DFT results

Compound & Space group & Functional & Result \\
\hline
monoclinic Mn$_3$V$_7$O$_{10}$ & No. 10 & r²SCAN+rVV10 & theoretical band gap 1.03 eV \\
orthorhombic MnSeO$_3$ (manganese selenite) & No. 62 & r²SCAN+U+rVV10 & largest altermagnetic band splitting 0.10 eV; average altermagnetic spin splitting 0.011 eV; altermagnetic (AM) stabilisation energy ΔE = min(E$_{non}$-AM) − min(E$_{AM}$) 3.0 meV per magnetic atom \\
TaOF3 & P21 & r²SCAN+rVV10 & cell volume per atom 12.9 Å^3/atom \\
orthorhombic Y$_3$Rh & No. 62 & GGA-PBE & bulk modulus B 56 GPa \\
KAgHgS2 & I-4m2 & r²SCAN & cell volume per atom 24.4 Å^3/atom \\
orthorhombic NaCaYF$_6$ & No. 44 & HSE & theoretical minimum vertical gap between the valence and conduction bands 9.28 eV \\
SeOBr2 & I-4 & r²SCAN+D4 & theoretical band gap 2.50 eV \\
tetragonal GdCu$_2$Sn$_2$ & No. 129 & r²SCAN & ρ 8.49 g/cm3; E$_{hull}$ (compound itself excluded from the hull) 20 meV per atom; cohesive energy 4.04 eV per atom; Fermi-level density of states 0.30 per eV per atom \\